Computed values

Task: estimate the DFT (PBEsol) result for Pca2₁ ZrO2 with 6.25% K on cation sites, compensated by vacancies on 4.69% of O sites (no applied stress, random alloy modelled by one Zr30K2O61 SQS, single-domain, axis convention: 1 the longest axis, 3 parallel to P on the fluorite-referenced branch) (remark: not checked against measurements; a more distorted form of the stress-free polar phase is lower).
Answer: piezoelectric stress coefficient e33 -1.20 C m⁻², piezoelectric stress coefficient e31 -1.18 C m⁻², piezoelectric stress coefficient e32 -1.78 C m⁻², piezoelectric stress coefficient e15 -0.20 C m⁻² and piezoelectric stress coefficient e24 0.53 C m⁻²

Task: estimate the DFT (r2SCAN) result for an O atom (bonded to 3 In and 1 Zn; 2.95 Å from the defect) at an O vacancy holding one H (charge +1; as H on metal; the missing O was bonded to 4 In; nearest metals In at 2.1 Å, In at 2.3 Å, In at 2.3 Å, In at 2.5 Å and Ga at 3.5 Å) in amorphous 3:1:2 indium-gallium-zinc oxide (remark: not checked against measurements; a learned potential made the glass; without the cell's charged background, about 0.2 eV higher per unit of positive charge; with the core hole its sign may differ).
Answer: initial-state chemical shift of the O 1s binding energy from its mean in the defect-free film 0.39 eV and initial-state O 1s core-level shift (CLS) from the same atom's binding energy in the pristine structure 0.30 eV

Task: estimate the r2SCAN+rVV10 result for the antipolar Pbca phase of ZrO2 with 9.38% Ge substitution on the cation sublattice (unstressed, disorder represented by a single Zr29Ge3O64 quasirandom cell).
Answer: effective coordination number (ECN) of Ge 5.3, d_mean(Ge), bond length 1.912 Å, effective coordination number (ECN) of Zr 6.8, d_mean(Zr), bond length 2.145 Å, effective coordination number (ECN) of O 3.3 and d_mean(O), bond length 2.114 Å

Task: estimate the r2SCAN+rVV10 result for the reaction Ti-O + HF → Ti-F + H-O of one molecule with one Ti-O bond in TiO2 in non-crystalline form (in the product state for one representative 1.92 Å Ti–O bond, attacked Ti initially coordinated by 6 O, leaving O by 3 Ti at 97° and 155° to that bond) (remark: a learned potential made the glass; the molecule splits at another bond first; the attacked bond doesn't fully break).
Answer: net atomic charge on the attacked Ti (Bader) 2.36 e, Bader charge q(O) of the leaving atom -1.26 e, Bader charge on the F atom of the molecule -0.70 e and QTAIM charge of the transferred H atom 0.64 e

Q: What does r2SCAN+rVV10 give for bis(1,4-di-tert-butyl-1,4-diazabutadiene)cobalt adsorbed on hydroxylated α-Al2O3(0001), with 15.3 bridging OH per nm² (molecular adsorbate, areal density 0.73 nm⁻²)?
A: The substrate deformation energy E_def,sub is 0.02 eV, the adsorbate deformation energy is 0.07 eV, the E_int between the deformed adsorbate and surface is -1.15 eV and the non-local dispersion part of the adsorption energy is -0.83 eV.

Q: What does RPBE//rev-vdW-DF2 give for the reaction Ru(tmm)(CO)3(g) + 2 SiH3Cl(g) → RuSi(s) + SiCl2(g) + 2 C2H4(g) + 3 CO(g) + 2 H2(g) (tmm: trimethylenemethane) (remark: this method missed its lab check, putting depositions too far uphill)?
A: The ΔE_rxn (electronic) is 2.27 eV, the Gibbs reaction energy at 200 °C, all gases at 1 bar each is -1.33 eV, the Gibbs reaction energy at 300 °C, all gases at 1 bar each is -2.03 eV and the Gibbs reaction energy at 400 °C, all gases at 1 bar each is -2.73 eV.

Task: estimate the hybrid DFT (HSE06) result for a Bi_{Ga} center in monoclinic gallium oxide (ground-state structure at each charge state q) (remark: not checked against measurements).
Answer: ε(2+/+) − Ev 2.01 eV, linear pressure coefficient of ε(+2/+1) − E_VBM 19 meV/GPa and pressure derivative of the (+2/+1) level depth below the conduction-band minimum 27 meV/GPa

Q: What does r2SCAN+rVV10//rev-vdW-DF2 give for AlH(N(CH3)2)(ads) → AlH(ads) + N(CH3)2(ads) on IrAl(110) (Al/Ir-terminated) (remark: the same calculation in rev-vdW-DF2 missed its lab check; a bond is so stretched that an adsorbate may be little more than its pieces; the barrier may be far too high, as the path may not begin at the reactant's lowest pose)?
A: The reaction barrier measured from the adsorbed reactant is 1.28 eV.

Task: estimate the ωB97M(2)//PBE0-D3(BJ) result for the gas-phase reaction Co(EtCp)2 → Co + [CH3][CH2][C]1[CH][CH][CH]([CH]2[CH][CH][CH][C]2[CH2][CH3])[CH]1 (remark: the same calculation in ωB97M-V missed its lab check on main-group barriers; the saddle lies below the separated products; a ground state's spin is unsure; a bond opens before this saddle, over an unknown barrier; the products need a change of spin).
Answer: ΔH‡(298 K), single step 316.4 kJ mol⁻¹

Q: What does LAK on r2SCAN geometries give for an O atom (bonded to 3 In and 1 Zn; 3.03 Å from the defect) at an O vacancy holding one H (charge +1; as H on metal; the missing O was bonded to 2 In and 2 Zn; nearest metals Zn at 2.0 Å, In at 2.1 Å, In at 2.4 Å, Zn at 2.6 Å and Zn at 3.1 Å) in amorphous In-Ga-Zn oxide (In:Ga:Zn = 3:1:1) (remark: such values missed their lab check; a learned potential made the glass)?
A: The C_Q(¹⁷O) is 2.99 MHz.

Task: estimate the transition-state theory on r2SCAN+rVV10 result for the reaction HfCp(NMe2)3 → C11H22HfN3* + H* (by C-H scission; HfCp(NMe2)3 = (cyclopentadienyl)tris(dimethylamido)hafnium) at a full inhibitor layer of HCOOH (bound by HCOOH → CHO2* + ½ H2; 6.7 per nm²), less one molecule per cell, on bare Cu(111) surface (surface cell area 1.48 nm², p = 10 Pa) (remark: not checked against measurements; assumes that the H is carried off; with estimated vibrations).
Answer: log10 of net reaction events per site per second at 150 °C, disregarding competing reactions 4.1, log10 of net reaction events per site per second at 250 °C, disregarding competing reactions 3.7 and log10 of net reaction events per site per second at 350 °C, disregarding competing reactions 2.9

Q: What does harmonic transition-state theory on optB88-vdW//rev-vdW-DF2 give for the reaction CHNH* → HCN* + H* on Al-terminated θ-CuAl2(001) (remark: the same calculation in rev-vdW-DF2 missed its lab check on barriers)?
A: The log10 of the forward rate constant in s⁻¹ at 200 °C is -2.0, the log10 of the forward rate constant in s⁻¹ at 300 °C is 0.7 and the log10 of the forward rate constant in s⁻¹ at 400 °C is 2.5.

Q: What does r2SCAN+rVV10 give for a perovskite-type SrTiO3/CaHfO3 superlattice with (111) interfaces (3 and 1 cation planes in turn, stress-free, space group R3, pseudocubic axes a ≤ b ≤ c) (remark: not checked against measurements)?
A: The a-axis length is 3.930 Å, the lattice parameter b is 3.930 Å, the c-axis lattice constant is 3.930 Å, the cell volume per formula unit is 60.69 Å^3, the average cation–anion–cation bond angle between linked octahedra is 163.4 ° and the maximum absolute deviation of the lattice angles α, β, γ from 90° is 0.1 °.

Q: What does r2SCAN on r2SCAN+rVV10 geometries give for an F atom (in C2F3O2; bonded to C; accepting an H bond from O; one of 3 alike) of the adsorbed product of the step OH* + CF3COOH → O2CCF3* + H2O on (111) facet of MgO, hydroxylated to 13.1 bridging OH per nm² (1.09 nm⁻² coverage) (remark: the product may have lower forms)?
A: The ground-state partial charge on F from Bader analysis is -0.67 e, the Bader charge of F with the core hole (hole charge included) is 0.06 e, the increase in the adsorbate's Bader electron population with the core hole (an overestimate of the charge transfer) is 0.09 and the CLS_max − CLS_min for F 1s over like atoms (initial state) is 0.24 eV.

Task: estimate the r2SCAN+rVV10//rev-vdW-DF2 result for the reaction Al(CH3CH(CH2)CH3)3(g) + Co(CH2CHCH2)(CO)3(g) → CoAl(s) + 3 CH3C(CH2)CH3(g) + 3/2 C2H2(g) + 3 CO(g) + 5/2 H2(g) (remark: this method missed its lab check, putting depositions too far uphill).
Answer: ΔE_rxn (electronic) 7.42 eV, Gibbs reaction energy at 200 °C, all gases at 1 bar each 1.05 eV, Gibbs reaction energy at 300 °C, all gases at 1 bar each -0.08 eV and Gibbs reaction energy at 400 °C, all gases at 1 bar each -1.22 eV

Task: estimate the r2SCAN on r2SCAN+rVV10 geometries result for an N atom (in C9H17HfN2; bonded to 2 C and Hf, and to Ti of the surface; one of 2 alike) of the adsorbed product of the step HfCp(NMe2)3 → Hf(C5H5)(NMe2)2* + NMe2* on clean TiN(100) slab (0.86 nm⁻² coverage) (remark: the program warned about the relaxation's electronic state; the product may have lower forms; the hole is probably overscreened in this small cell).
Answer: Bader charge of N with the core hole (hole charge included) -1.22 e and increase in the adsorbate's Bader electron population with the core hole (an overestimate of the charge transfer) 0.70

Q: What does optB88-vdW//rev-vdW-DF2 give for SiCl2 surface species on a Mo3Si(110) slab with silicon termination (remark: the same calculation in rev-vdW-DF2 missed its lab check)?
A: The ΔE_ads (negative for stable adsorption) is -2.33 eV and the E_form (ref. HCl(g), SiH4(g), H2(g)) is -2.58 eV.

Q: What does optB86b-vdW on r2SCAN geometries give for a Mn_{Hf} center in hafnium nitride [Fm-3m, no. 225] (remark: not checked against measurements)?
A: The solution energy of Mn relative to bulk Mn and bulk Hf is 2.85 eV.

Q: What does HSE06-D3(BJ)//r2SCAN+rVV10 give for the etch step (*O)3Si(SH) + HCl(g) → (*O)2SiCl(SH) + *OH (HCl breaking the Si-O back bond) on single-silanol-terminated (101) surface of α-cristobalite SiO2 with a hydroxyl density of 4.9 nm⁻² (cell area 1.63 nm²)?
A: The calculated band gap of the thin slab before the reaction step, including surface states is 6.45 eV, the slab HOMO energy vs. vacuum before the reaction step is -7.90 eV, the energy of the lowest unoccupied state of the initial slab, referenced to vacuum is -1.45 eV, the calculated thin-slab energy gap at the reaction saddle point, taking surface states into account is 5.82 eV and the calculated energy gap Eg of the thin slab with its surface states after reaction, before product desorption is 5.96 eV.

Q: What does r2SCAN-D4//ωB97X-D3(BJ) give for the gas-phase reaction HfI4 + B(OH)(OSiH3)2 → Hf(OB(OSiH3)2)I3 + HI (second reactant: a molecular model of boron's hydroxyl; surface modeled: silica) (remark: not checked against measurements; another of the model's groups binds in the highest saddle, which may lie too low)?
A: The activation enthalpy ΔH‡ at 298 K for the singlet pathway from isolated reactants is 6.6 kJ mol⁻¹.

Q: What does r2SCAN+rVV10 with PBEsol's Born charges and ε∞ give for perovskite SrTiO3 with 1 Mg and 2 Ta both substituting for Ti per 8 formula units (stress-free P1 cell, most stable ordering found, pseudocubic frame with a ≤ b ≤ c, single-domain state at 0 K, strain held fixed) (remark: this method missed its lab check; a very soft mode makes the permittivity uncertain along one axis; the cell is polar, so this may be a frozen ferroelectric's response; its symmetry isn't settled; omits the quantum motion that keeps real SrTiO3 non-polar)?
A: The avg. static dielectric constant κ is 264, the zero-frequency relative permittivity along a is 359, the static permittivity in the b direction is 375 and the total (ionic + electronic) dielectric constant in the c direction is 56.6.

Q: What does PBE0-D3(BJ) give for the gas-phase reaction SnMe3(OiPr) → SnMe3(OH) + propene (remark: not checked against measurements)?
A: The one-step activation enthalpy at 298 K is 247.8 kJ mol⁻¹ and the single-step entropy of activation, ΔS‡, at 298 K and 1 bar is 9 J/(mol K).

Task: estimate the transition-state theory on rev-vdW-DF2//r2SCAN+rVV10 result for the reaction [C2H3O2]* + Ru(acac)3 → acac* + [C2H3O2]Ru(acac)2 (Ru(acac)3 = tris(acetylacetonato)ruthenium) at a full inhibitor layer of acetic acid (bound by AcOH + NH2* → C2H3O2* + NH3; 4.3 per nm²), less one molecule per cell, on a-Si3N4 surface bearing 4.3 NH2 groups and 4.3 NH groups per nm² (surface cell area 1.16 nm², p = 10 Pa) (remark: not checked against measurements; its edge-sharing tetrahedra may be unusually reactive; one patch of a glass that a learned potential made; the slab has a lower form; with estimated vibrations).
Answer: log10 of net reaction events per site per second at 150 °C, disregarding competing reactions -34.6, log10 of net reaction events per site per second at 250 °C, disregarding competing reactions -28.7 and log10 of net reaction events per site per second at 350 °C, disregarding competing reactions -24.7

Task: estimate the r2SCAN with semicore states result for an O atom (bonded to 3 Ga at 1.83 to 2.08 Å) in InGaZnO4 quenched into the amorphous state at 270 K ps⁻¹ (non-defective cell, melt-quench realization 5) (remark: such values missed their lab check; a learned potential made the glass).
Answer: C_Q(¹⁷O) 3.93 MHz

Task: estimate the PBE0-D3(BJ) result for the gas-phase reaction Si(OMe)4 + H2S → Si(OMe)3(SH) + MeOH (remark: not checked against measurements; the barrier from the reactants' complex may be much higher).
Answer: ΔH‡ (298 K), one step, relative to separated reactants 111.6 kJ mol⁻¹ and activation entropy at 298 K and 1 bar for a single step, relative to separated reactants -165 J/(mol K)

Q: What does DFT (r2SCAN) give for a H_{i} center in nickel monoaluminide [Pm-3m, no. 221] (most favorable position, H 2-fold coordinated by Ni)?
A: The minimum H-Ni distance is 1.57 Å and the distance from H to the nearest ideal Ni lattice site is 1.43 Å.

Q: What does HSE06-D3(BJ)//r2SCAN+rVV10 with a ωB97M-V cluster correction give for the etch step (*Si)GeCl3 + Cl(g) → *Si• + GeCl4(g) (Cl• breaking the last Ge-Si back bond, from the Ge side) on (111) surface of silicon with one H atop every top-layer Si atom (1.15 nm² supercell) (remark: r2SCAN+rVV10 missed its lab check on barriers; its electronic state is in doubt; semilocal DFT tends to lower or remove radicals' barriers; the saddle covers only a later part of the step; the saddle covers only part of the step)?
A: The reverse activation energy from the adsorbed products is 0.81 eV.

Task: estimate the PBEsol on r2SCAN+rVV10 geometries result for the Pt(001)/P4mm-PbTiO3(001)/Pt(001) junction in short circuit (17 cation planes thick, ending in TiO2, fcc Pt strained to fit the film, abrupt single-domain model, with Zr in place of all the outermost cations at its top interface, at the top electrode) (remark: the same calculation in r2SCAN+rVV10 missed its lab check; a band edge is near the Fermi level in r2SCAN+rVV10, so carriers may spill into the film; includes any change in the interface's bonding).
Answer: electron barrier change ΔΦn upon polarization switching (away from the electrode minus toward it) -1.15 eV

Task: estimate the B2GP-PLYP-D3(BJ)//ωB97X-D3(BJ) result for the electron-induced heterolytic dissociation Mo(C2H4)(CO)3 → Mo(C2H4)(CO)2⁻ + CO⁺ in the gas phase (remark: not checked against measurements).
Answer: reaction threshold energy from thermochemistry at 0 K 14.96 eV

Q: What does ωB97M-V//ωB97X-D3(BJ) give for the gas-phase dissociation GaMe(tBu)⁺ → Ga(tBu)⁺ + CH3 (remark: not checked against measurements)?
A: The 0 K dissociation energy is 2.51 eV.

Q: What does rev-vdW-DF2 give for the HBr adsorption complex on clean Ni(111) (molecular adsorbate, areal density 1.20 nm⁻²) (remark: at best metastable, as a reacted form is lower in r2SCAN+rVV10)?
A: The shortest bond length between an Br atom of the adsorbate and an Ni atom of the surface is 2.54 Å.

Task: estimate the harmonic transition-state theory on r2SCAN+rVV10//rev-vdW-DF2 result for CHCHC(C)O(a) → CCHC(C)O(a) + H(a) on the Mo(321) facet (remark: the same calculation in rev-vdW-DF2 missed its lab check on barriers).
Answer: log10 of the forward rate constant in s⁻¹ at 200 °C 8.8, log10 of the forward rate constant in s⁻¹ at 300 °C 9.6, log10 of the forward rate constant in s⁻¹ at 400 °C 10.2 and log10 of the reverse rate constant in s⁻¹ at 300 °C, per site at unit coverages 5.1